Task: estimate the r²SCAN+rVV10 result for the reaction [C6H6N]* + MoCl5 → Cl* + [C6H6N]MoCl4* at a full inhibitor layer of aniline (bound by aniline → C6H6N* + ½ H2; 4.0 per nm²) on Ru(0001), with a quarter layer of O in hcp hollows (2×2) (1.76 nm² cell) (remark: an unconfirmed saddle).
Answer: dTS(Mo–N), reacting atoms 2.56 Å, dTS(Mo–Cl), reacting atoms 2.69 Å, dTS(Cl–Ru), reacting atoms 3.28 Å and dTS(N–Ru), reacting atoms 2.17 Å

Task: estimate the r²SCAN+rVV10 result for the reaction [C6H7N]* + MoCl5 → [C6H7N]·MoCl5 at a full inhibitor layer of aniline (bound by aniline → aniline*; 0.9 per nm²) on amorphous Al2O3 slab terminated by 7.2 F per nm² (surface cell area 1.11 nm²) (remark: one patch of a glass that a learned potential made; the slab has a lower form).
Answer: dTS(Mo–N), reacting atoms 2.76 Å and dTS(N–Al), reacting atoms 2.65 Å